Task: estimate the DFT (PBEsol) result for the band of the rock of CH3 bonded to O (2 modes per cell) at the reacting site after the step O-H* + Hf(MeCp)2Me(OMe) → O-Hf(MeCp)2(OMe)* + CH4 on hydroxylated α-Al2O3(0001) with a bridging OH density of 15.3 nm⁻² (lateral cell size 1.4 nm²) (remark: not checked against measurements; the product may have lower forms).
Answer: infrared intensity per cell for polarization perpendicular to the surface 27 km/mol

Task: estimate the r2SCAN+rVV10 result for Co (single atom) / free-standing 1L h-BN with one V_B (remark: not checked against measurements; assumes that the spin changes freely; leaving the opening costs more).
Answer: through-plane migration barrier across the sheet from the landing site 0.96 eV

Task: estimate the rev-vdW-DF2 result for the surface reaction CH3NCNCH2_ads → CH3NCN_ads + CH2_ads on CoSi2(111), Si termination (remark: not checked against measurements).
Answer: ΔE_r (each adsorbed species calculated separately) -0.14 eV

Q: What does PBE0-D3(BJ) give for gaseous BCl2(SMe)?
A: The B-Cl bond distance, center to ligand is 1.750 Å, the B-S bond distance, center to ligand is 1.776 Å, the intrinsic atomic orbital partial charge on the central boron is 0.02 e and the QTAIM atomic charge q(B) at the central atom is 1.93 e.

Task: estimate the transition-state theory on rev-vdW-DF2//r2SCAN+rVV10 result for the reaction O-H* + HfCp2Me2 → O-Hf(C5H5)Me2* + CpH (HfCp2Me2 = bis(cyclopentadienyl)dimethylhafnium) at a full inhibitor layer of acetic acid (bound by AcOH + OH* → C2H3O2* + H2O; 6.7 per nm²), less one molecule per cell, on amorphous HfO2 with 6.7 OH per 100 Å² of surface (A = 1.19 nm², P = 10 Pa) (remark: not checked against measurements; a surface atom is drawn up, over an unknown barrier; from a constrained structure, not a true saddle; one patch of a glass that a learned potential made; with estimated vibrations).
Answer: common logarithm of the net per-site reaction rate in s⁻¹ at 150 °C, competition from other reactions ignored -25.7, common logarithm of the net per-site reaction rate in s⁻¹ at 250 °C, competition from other reactions ignored -21.3 and common logarithm of the net per-site reaction rate in s⁻¹ at 350 °C, competition from other reactions ignored -18.3

Task: estimate the r2SCAN-D4//ωB97X-D3(BJ) result for the gas-phase ion-pair formation e⁻ + Mo(NtBu)F2 → Mo(NtBu)F⁺ + F⁻ + e⁻ (remark: not checked against measurements).
Answer: thermochemical onset at 0 K 9.52 eV

Task: estimate the rev-vdW-DF2 result for the reaction SiCl3* → SiCl2* + Cl* on Rh(111).
Answer: transition-state Cl–Si bond length for the bond being broken 2.39 Å, abs(ν_imag) at the TS, rigid slab 60 cm-1, Q_ads^TS (Bader, net) 0.12 e and zero-point energy correction to the forward activation energy -0.01 eV

Task: estimate the B2GP-PLYP-D3(BJ)//ωB97X-D3(BJ) result for the gas-phase ion-pair formation e⁻ + HfMeF → HfMe⁺ + F⁻ + e⁻ (remark: not checked against measurements; the spin-orbit correction may lower a closed shell slightly too much).
Answer: thermochemical onset at 0 K 9.86 eV

Task: estimate the scalar-relativistic r2SCAN result for a neutral Nb atom interacting with a neutral Sb atom in vacuum (lowest-lying state found, unrestricted orbitals).
Answer: mean-square total spin ⟨S²⟩ at a distance of 0.35 Å 2.03, mean-square total spin ⟨S²⟩ at a distance of 0.4 Å 2.01, mean-square total spin ⟨S²⟩ at a distance of 0.45 Å 2.01, mean-square total spin ⟨S²⟩ at a distance of 0.5 Å 12.04, mean-square total spin ⟨S²⟩ at a distance of 0.6 Å 0.00 and mean-square total spin ⟨S²⟩ at a distance of 0.7 Å 0.00

Task: estimate the rev-vdW-DF2//r2SCAN+rVV10 result for AlCl3 adsorbed on fluorinated MgO(111), with 13.1 bridging F per nm² (coverage 1.09 per nm², intact) (remark: not checked against measurements).
Answer: adsorption energy referenced to half a gas-phase Al2Cl6 molecule 0.21 eV

Task: estimate the ωB97M-V/C-PCM//B3LYP-D4 result for aqueous germanium–hydrogen bond oxidation in the Ge(SiH3)(OH)2–H cluster model of SiGe with HO2⁻ as the oxidizing agent (concerted oxidation with 3 additional explicit waters, etchant concentration 1 mol L⁻¹) (remark: this method missed its lab check; the change with temperature is unreliable; probably too high, as this functional overestimates saddles with a long O-O bond; ωB97M-V's barriers for Ge and SiGe are far above those from measured etch rates).
Answer: lg(k/s⁻¹) per bond from Eyring theory at 80 °C and c(etchant) = 1 mol/L -2.3

Task: estimate the HISS + one-dimensional multiphonon theory with HSE06 coupling result for a vanadium-on-silicon substitution in beta-silicon nitride (total spin moment of 0 μB in the +1 charge state and 1 μB in the 0 charge state) (remark: depends on where the coupling is taken; such values missed their lab check badly, and real capture can be far faster).
Answer: hole capture cross-section σ_p at 300 K via direct multiphonon emission, defect charge q = 0 before capture 4.7e-19 cm²

Q: What does CCSD(T)//ωB97X-D3(BJ) give for the gas-phase dissociation TiFCl2 → TiFCl + Cl (remark: not checked against measurements)?
A: The bond dissociation energy D_0 is 4.78 eV.

Task: estimate the HSE06 on r2SCAN geometries result for an O atom (neighbours Zn at 1.98 Å (which has 4 O), Zn at 1.99 Å (4 O), In at 2.10 Å (5 O), In at 2.38 Å (6 O); 2.43 Å from the defect) at an O vacancy (charge +1; the missing O was bonded to 1 In and 2 Zn; nearest metals Zn at 1.7 Å, Zn at 2.2 Å, In at 2.2 Å, Zn at 2.8 Å and In at 3.2 Å) in amorphous mixed oxide of indium, gallium and zinc in the atomic proportions 1:1:2 (remark: a learned potential made the glass; it may ionize in a larger cell; this form is never the stable one in HSE06).
Answer: N_s↑ − N_s↓ in the atom's PAW sphere 0.005 electrons and p-electron spin moment of the atom within its PAW sphere 0.036 electrons

Q: What does r2SCAN-D4//ωB97X-D3(BJ) give for the gas-phase dissociative ionization e⁻ + VO2Cl → VO2⁺ + Cl + 2 e⁻ (remark: not checked against measurements)?
A: The thermochemical onset at 0 K is 13.03 eV.

Q: What does r2SCAN+rVV10 give for a ferroelectric o-phase (Pca21) Hf0.5Zr0.5O2 (001) layer between two grounded Mo (110) contacts (8 cation planes thick, ordered alloy, bcc Mo strained to fit the film, abrupt single-domain model, polarization counted from cubic fluorite, with 1 O removed for each outermost cation at its top interface, polarized away from the top interface, planes counted from the interface that the polarization points away from) (remark: not checked against measurements)?
A: The average atoms-in-molecules (AIM) charge per cation in cation layer 7 is 2.66 e and the average atoms-in-molecules (AIM) charge per cation in cation layer 8 is 2.26 e.

Q: What does r2SCAN+rVV10//rev-vdW-DF2 give for a layer of adsorbed OH on Si-terminated HfSi(210) (lattice parameters b < c < a) (simulation cell of 1.07 nm² in the surface plane) (remark: not checked against measurements; lies above a mixture of thinner and denser layers in rev-vdW-DF2)?
A: The E_form per adsorbate (mean, 5.6 nm⁻², reference states H2O(g), H2(g)) is -1.18 eV and the E_form per adsorbate (mean, 11.2 nm⁻², reference states H2O(g), H2(g)) is -1.00 eV.

Q: What does r2SCAN-D4/SMD//B3LYP-D4 give for Si-N hydrolysis in SiF3-NHSiH3 (SiN cluster model, aqueous, ethylenediamine-assisted) (extra explicit waters: 3, etchant: 1 M, mechanism: associative) (remark: this method missed its lab check; the change with temperature is unreliable; another path, with a much lower barrier, may be taken instead; ωB97M-V's Si-N barriers are far below those from measured etch rates)?
A: The lg(k/s⁻¹) per bond from Eyring theory at 80 °C and c(etchant) = 1 mol/L is 6.6.

Task: estimate the r2SCAN+rVV10 result for adsorption structure of HfCl4 on dehydrated a-SiO2 bearing 1.4 free OH nm⁻² and strained, surface-exposed silicon atoms (coverage 0.69 × 10¹⁴ cm⁻², molecular state) (remark: this method missed its lab check; one small patch, and a learned potential made the glass; the surface is metastable, as it has a lower form; at best metastable, as a reacted form is lower in r2SCAN+rVV10).
Answer: adsorption energy (negative if bound) -1.23 eV

Q: What does r2SCAN+rVV10 give for m-Hf0.25Zr0.75O2 (space group P21/c) with uncompensated oxygen vacancies at 6.25% of oxygen sites (fully relaxed, single Zr24Hf8O60 SQS) (remark: not checked against measurements)?
A: The B_VRH is 158 GPa and the G_H is 91 GPa.

Q: What does DFT (r2SCAN) give for an O atom (bonded to 1 In and 2 Ga; 3.04 Å from the defect) at interstitial H (charge -1; as H on metal; nearest metals In at 1.8 Å, Zn at 2.2 Å, Zn at 2.9 Å, Zn at 2.9 Å and Ga at 3.1 Å) in amorphous mixed oxide of indium, gallium and zinc in the atomic proportions 1:3:2 (remark: such values missed their lab check; a learned potential made the glass; usually not the lowest form at this charge; includes a lasting rearrangement of the glass)?
A: The C_Q (e²qQ/h) of ¹⁷O is 4.56 MHz and the η_Q is 0.44.

Task: estimate the DFT (r2SCAN) result for an In atom (with a share of the trapped electrons; neighbours O at 2.11, 2.13 and 2.41 Å; nearest metal Zn at 2.61 Å; 4.38 Å from the defect) at interstitial H (charge -1; as a hydroxyl; nearest metals Zn at 2.5 Å, Zn at 2.5 Å, Zn at 2.7 Å, Zn at 3.2 Å and Zn at 3.6 Å) in low-density amorphous InGaZnO4 (5.53 g/cm³) (remark: not checked against measurements; a learned potential made the glass; it may ionize in a larger cell; metals trap two of the electrons, and in HSE06 such forms are almost never as stable as charge +1; includes a lasting rearrangement of the glass; without the cell's charged background, about 0.2 eV higher per unit of positive charge; with the core hole its sign may differ).
Answer: initial-state indium 1s core-electron binding energy minus its mean value in the film without defects -0.19 eV and initial-state contribution to the In 1s binding energy shift, referenced to the same atom with no defect present 0.07 eV

Q: What does LAK on r2SCAN geometries give for an In atom (bonded to 5 O; 3.59 Å from the defect) at an O vacancy (charge +2; the missing O was bonded to 2 In and 1 Ga; nearest metals In at 2.0 Å, In at 2.2 Å, Ga at 2.3 Å, In at 3.6 Å and Zn at 3.8 Å) in amorphous mixed oxide of indium, gallium and zinc in the atomic proportions 10:1:1 (remark: such values missed their lab check, which had only other elements; a learned potential made the glass; includes a lasting rearrangement of the glass)?
A: The QCC C_Q for In-115 is -119 MHz.

Task: estimate the DFT (r2SCAN) result for an O atom (bonded to 1 Ga and 3 Zn; 3.50 Å from the defect) at an O vacancy (charge 0; the missing O was bonded to 2 Ga and 2 Zn; nearest metals Zn at 1.7 Å, Ga at 1.8 Å, Ga at 1.8 Å, Zn at 2.6 Å and Zn at 3.1 Å) in a-Ga-Zn-O (cation ratio Ga:Zn = 1:1) (remark: such values missed their lab check; a learned potential made the glass).
Answer: C_Q (e²qQ/h) of ¹⁷O 2.12 MHz and η_Q 0.09